{"compound": "AsGa", "system": "vacancy–B defect pair (VGa–BGa), charge -2, spin 1/2, about Cs symmetry, nucleus: As with 3 Ga at 2.42 to 2.45 Å, 3.78 Å from the atom with the most spin, mean of 2 alike", "method": "HSE06", "eQV_zz/h at the ⁷⁵As nucleus [MHz]": -50.0, "EFG asymmetry (Vxx − Vyy)/Vzz": 0.28, "integrated spin magnetization in the atom's Voronoi volume [electrons]": 0.037, "Ns↑ − Ns↓ in the atom's PAW sphere [electrons]": 0.005, "site-projected net spin of p character (PAW sphere) [electrons]": 0.018, "d-orbital spin population in the atom's PAW sphere [electrons]": 0.001}